Computed values

When ordered SrSe0.75S0.25 (Pm-3m) is calculated with PET-OMat-S+D3(BJ) (machine-learned potential), the formation energy is -2.16 eV per atom.